Formula, Space group, Method, Spectral reflectance R(λ) at 450 nm [%], Spectral reflectance R(λ) at 550 nm [%], Spectral reflectance R(λ) at 633 nm [%], Spectral reflectance R(λ) at 650 nm [%]
Ag4MgSn, C2/m, r2SCAN, 72, 78, 78, 78
CrMn2Zn, Fm-3m, r2SCAN, 42, 39, 30, 34
NiS6Ta2, C2/m, r2SCAN+rVV10, 34, 33, 32, 32
Dy2RhSi3, P63/mmc, r2SCAN, 45, 49, 51, 51
NbW8, I4/mmm, r2SCAN, 52, 56, 58, 58
BNb2P, P63/mmc, r2SCAN, 46, 46, 48, 49
BiMg2Se, R-3m, r2SCAN, 30, 44, 47, 47
ZrGa, I41/amd, r2SCAN, 44, 43, 44, 46